Computed values

Formula, System, Theory, Remark, Static sublimation energy without vibrational contributions [kJ mol⁻¹], "Enthalpy of sublimation at 298 K, estimated as the static sublimation energy minus 2RT [kJ mol⁻¹]"
solid In(C5H15N2Si)3 (C5H15N2Si has SMILES CN(C)[N-][Si](C)(C)C), "molecular crystal, SG P-1, 4 f.u./primitive cell", r²SCAN+rVV10//rev-vdW-DF2, the same calculation in rev-vdW-DF2 missed its lab check on differences between like compounds, 130.6, 125.6
sublimation Al2(C7H17N2O)2(Me)4(s) → Al2(C7H17N2O)2(Me)4(g) (C7H17N2O has SMILES CN(C)CC([O-])CN(C)C), "molecular crystal, space group P-1, 1 formula unit per primitive cell, hypothetical packing copied from the In analogue, an ordered model of a disordered crystal", r²SCAN+rVV10//rev-vdW-DF2, the same calculation in rev-vdW-DF2 missed its lab check on differences between like compounds, 138.1, 133.1